Computed values

## Co2MoRh(11-20) (P3m1), 6.6 Å slab
DFT-LDA results
net spin moment: 0.81 Bohr magnetons per atom

## Fe7Ni2, thin film exposing the (0001) face, ~7 Å thick ({111} of the parent cubic lattice), outermost Fe replaced by Co
HISS results
net spin moment: 2.39 Bohr magnetons per atom

## CsOsF6 (cesium hexafluoroosmate(V)) (R-3m)
DFT-LDA results
net spin moment: 0.38 Bohr magnetons per atom

## Mn6Ge2P (P-62m), (10-10) surface, 21.9 Å film
DFT-LDA results
remark: doubtful: the result may owe much to the strain of another method's geometry
net spin moment: 1.84 Bohr magnetons per atom

## Ag2Se4Tl2U(0 1 0) (C2/m), 6.3 Å slab
DFT-LDA results
net spin moment: 0.01 Bohr magnetons per atom

## Cl4K2Ni (I4/mmm)
DFT (PBEsol) results
net spin moment: 0.03 Bohr magnetons per atom

## CoGa2Ru(1 1 0) (Fm-3m), 4.1 Å slab
DFT (PBEsol) results
net spin moment: 0.43 Bohr magnetons per atom

## Mo6CoIr (Pm-3)
GAM results
net spin moment: 0.35 Bohr magnetons per atom

## CoFe2Mn2 (Fmmm)
r2SCAN meta-GGA results
remark: doubtful: it relaxed to a cell whose proportions differ from the given one's by over 8%
net spin moment: 2.86 Bohr magnetons per atom

## CmCl3(0001) (P63/m), 8.2 Å slab
HSE06 hybrid DFT results
net spin moment: 1.75 Bohr magnetons per atom

## La6CSb2, (111) film, about 12 Å thick (on the ordered crystal's own axes), with Gd for the outermost La
HSE12s results
net spin moment: 2.59 Bohr magnetons per atom

## AlH6Nd (R-3m)
HSE06 hybrid DFT results
net spin moment: 0.38 Bohr magnetons per atom

## AsAuC2Mn4(11-20) (P-6m2), 4.4 Å slab
HSE12s results
net spin moment: 1.92 Bohr magnetons per atom

## Fe4Pt5 (I4/mmm)
r2SCAN+rVV10 results
net spin moment: 1.66 Bohr magnetons per atom

## Ni8Pt(1 0 0) (I4/mmm), 15.0 Å slab
HSEsol results
remark: doubtful: the cells may be in different spin or electronic states, so their differences needn't come from the stated change
net spin moment: 0.84 Bohr magnetons per atom

## MnNi5 (Cmmm), (010) surface, 5.2 Å film
PBEsol+SOC results
net spin moment: 0.85 Bohr magnetons per atom

## PtNi6Zn2 (C2/m), (100) surface, 15.1 Å film
vdW-DF results
net spin moment: 0.25 Bohr magnetons per atom

## AlCoHfIr(1 1 0) (F-43m), 8.7 Å slab
r2SCAN meta-GGA results
net spin moment: 0.27 Bohr magnetons per atom

## Cr2CoB2 (P4/mbm), (101) surface, 9.1 Å film
r2SCAN meta-GGA results
net spin moment: 0.98 Bohr magnetons per atom

## Na3ErCl6 (P21/c)
HISS results
net spin moment: 0.30 Bohr magnetons per atom

## RuTlF6 (R-3m), (11-20) surface, 3.9 Å film
HSE06 hybrid DFT results
net spin moment: 0.38 Bohr magnetons per atom

## delta-manganese orthogermanate
r2SCAN meta-GGA results
remark: not the ground state
net spin moment: 1.43 Bohr magnetons per atom

## GeMnNi4 (C2/m)
DFT (PBEsol) results
net spin moment: 0.58 Bohr magnetons per atom

## MnPt3(0001) (P63/mmc), 4.5 Å slab
HSEsol results
net spin moment: 1.35 Bohr magnetons per atom